1. Hf2CuIr (space group Fm-3m): DFT (PBEsol) (remark: doubtful) average electron speed at the Fermi level 4.071 10⁵ m/s
2. tetragonal CaRuZn2 (space group P4/mmm, tetragonal): SOGGA11 average DOS within approximately ±0.2 eV of the Fermi level 0.618 states/eV per atom, average electron speed at the Fermi level 2.669 10⁵ m/s, polycrystalline shear modulus in the Voigt-Reuss-Hill approximation 37.98 GPa, isotropic Young's modulus in the Voigt–Reuss–Hill (VRH) scheme 96.81 GPa, elastic stiffness coefficient c11 106.2 GPa, elastic stiffness coefficient c12 71.53 GPa